Simulation summary

BiSn₄PTe₄ (R3m, rhombohedral) by r2SCAN → calculated density 6.54 g/cm3, cohesive energy per atom 2.96 eV atom⁻¹
Cu₃Ga₂VO₆ (C2/m, monoclinic) by r2SCAN+U → calculated density 5.93 g/cm3, energy relative to competing phases 19 meV/atom
LuCoH₃ (Cmcm, orthorhombic) by r2SCAN → calculated density 9.13 g/cm3, energy relative to competing phases 15 meV/atom, cohesive energy per atom 3.75 eV atom⁻¹
Be₂W₃O₈ (P6₃mc, hexagonal) by r2SCAN → calculated density 8.62 g/cm3, energy relative to competing phases 105 meV/atom, cohesive energy per atom 6.44 eV atom⁻¹
Fe₆SiB₂ (Immm, orthorhombic) by r2SCAN → calculated density 7.11 g/cm3, energy relative to competing phases 73 meV/atom, cohesive energy per atom 5.19 eV atom⁻¹, density of states at the Fermi level 0.62 per eV per atom
K2ZrO3 (Cmc21) by r2SCAN → calculated density 3.37 g/cm3, energy relative to competing phases 6 meV/atom, cohesive energy per atom 5.34 eV atom⁻¹; vs experiment: K2ZrO3 (Pnma): density 3.3 g/cm³ (single crystal, X-ray density, X-ray diffraction)
ThRu₄Sb₂As₁₀ (C2/m, monoclinic) by r2SCAN → calculated density 8.29 g/cm3, energy relative to competing phases 48 meV/atom, cohesive energy per atom 4.31 eV atom⁻¹
OsIr₂ZnGa₂Ge₂ (P4̄n2, tetragonal) by r2SCAN → calculated density 12.75 g/cm3, cohesive energy per atom 4.91 eV atom⁻¹, density of states at the Fermi level 0.019 per eV per atom
Ti₃Nb₂N₄ (P3̄m1, trigonal) by r2SCAN → calculated density 6.56 g/cm3, energy relative to competing phases 51 meV/atom, cohesive energy per atom 6.70 eV atom⁻¹, density of states at the Fermi level 0.39 per eV per atom
AgCuCdAlSe₄ (I4̄, tetragonal) by r2SCAN+rVV10 → calculated density 5.41 g/cm3, energy relative to competing phases 47 meV/atom, cohesive energy per atom 3.44 eV atom⁻¹, density of states at the Fermi level 0.74 per eV per atom
LiBeP (P4/nmm) by r2SCAN+rVV10 → calculated density 2.01 g/cm3, energy relative to competing phases -127 meV/atom, cohesive energy per atom 3.68 eV atom⁻¹; vs experiment: density 1.98 g/cm³ (anti-PbFCl type)
WSi (P6̄m2, hexagonal) by r2SCAN → calculated density 11.84 g/cm3, energy relative to competing phases 193 meV/atom, density of states at the Fermi level 0.30 per eV per atom
YTe₃ (Cmcm, orthorhombic) by r2SCAN → calculated density 6.33 g/cm3, energy relative to competing phases 2 meV/atom, cohesive energy per atom 3.79 eV atom⁻¹, density of states at the Fermi level 0.20 per eV per atom
Ag2BeSiTeSe3 (P1) by r2SCAN → calculated density 5.40 g/cm3, cohesive energy per atom 3.41 eV atom⁻¹
Tb4Ti3O12 (R-3) by r2SCAN → calculated density 7.50 g/cm3
IrTe₂ (Pnnm, orthorhombic) by vdW-DF-cx → calculated density 10.28 g/cm3, energy relative to competing phases 83 meV/atom, density of states at the Fermi level 0.86 per eV per atom; vs experiment: IrTe2 (P-3m1): density 10.3 g/cm³ (X-ray density)
Nb₂WTe₃S₆ (Pmc2₁, orthorhombic) by vdW-DF3-opt2 → calculated density 5.81 g/cm3, energy relative to competing phases 75 meV/atom, density of states at the Fermi level 0.67 per eV per atom
LiAgPb (P63/mmc) by r2SCAN → calculated density 8.36 g/cm3, energy relative to competing phases 60 meV/atom, cohesive energy per atom 2.57 eV atom⁻¹, density of states at the Fermi level 0.28 per eV per atom
Ba2SrCaIn2Sb2O12 (P1) by HSE06 → calculated density 6.51 g/cm3
WOF₄ (I4, tetragonal) by r2SCAN → calculated density 5.36 g/cm3, energy relative to competing phases -20 meV/atom, cohesive energy per atom 5.19 eV atom⁻¹; vs experiment: WOF4 (monoclinic, C2/m): density 5.07 g/cm³ (298 K)
BaPbHfTiS₆ (P2₁/m, monoclinic) by r2SCAN → calculated density 5.47 g/cm3, energy relative to competing phases 30 meV/atom, cohesive energy per atom 4.99 eV atom⁻¹
Rb₂CdZn₂Sn₂Sb₆ (I4̄2m, tetragonal) by r2SCAN → calculated density 5.65 g/cm3, energy relative to competing phases 20 meV/atom, cohesive energy per atom 2.35 eV atom⁻¹
AlCrZr₁₂N₁₆ (P4/mmm, tetragonal) by r2SCAN → calculated density 6.35 g/cm3, energy relative to competing phases 25 meV/atom, cohesive energy per atom 6.83 eV atom⁻¹, density of states at the Fermi level 0.15 per eV per atom
CsInSe₂ (C2/c, monoclinic) by r2SCAN+rVV10 → calculated density 4.78 g/cm3, energy relative to competing phases -73 meV/atom, cohesive energy per atom 3.36 eV atom⁻¹
CaSb2Te4 (R-3m) by r2SCAN+rVV10 → calculated density 5.72 g/cm3, energy relative to competing phases 39 meV/atom, cohesive energy per atom 3.15 eV atom⁻¹
Tl₂HgS₄ (I4̄, tetragonal) by r2SCAN+rVV10 → calculated density 6.69 g/cm3, energy relative to competing phases 74 meV/atom, cohesive energy per atom 2.73 eV atom⁻¹
Ga₄Al₅BiSb₆As₂ (P1, triclinic) by r2SCAN → calculated density 4.97 g/cm3, energy relative to competing phases 36 meV/atom, cohesive energy per atom 3.20 eV atom⁻¹
Cu₃Zn₂Ga (P2/c, monoclinic) by r2SCAN → calculated density 8.55 g/cm3, energy relative to competing phases 18 meV/atom, cohesive energy per atom 3.02 eV atom⁻¹, density of states at the Fermi level 0.25 per eV per atom
ReB2-type MnB₂ by revTPSS → calculated density 5.61 g/cm3, density of states at the Fermi level 0.30 per eV per atom; vs experiment: MnB2 (P6/mmm): density 5.3 g/cm³
In₂PS (P6̄m2, hexagonal) by r2SCAN → calculated density 5.62 g/cm3, energy relative to competing phases 224 meV/atom, cohesive energy per atom 3.10 eV atom⁻¹, density of states at the Fermi level 0.23 per eV per atom
PdPtZn2 (P4/mmm) by r2SCAN → calculated density 12.80 g/cm3, energy relative to competing phases 9 meV/atom, cohesive energy per atom 3.80 eV atom⁻¹, density of states at the Fermi level 0.19 per eV per atom
Na₅B₆C₆ (P3̄1m, trigonal) by r2SCAN → calculated density 2.48 g/cm3, energy relative to competing phases 62 meV/atom, cohesive energy per atom 5.28 eV atom⁻¹, density of states at the Fermi level 0.18 per eV per atom